TiClI2 (space group Ama2) by DFT (LDA) → electronic density of states near the Fermi level (within about 0.4 eV) 1.034 states/eV per atom, spin polarisation of the electronic states near the Fermi level 35.77 %, maximum atom-resolved spin moment 0.303 μ_B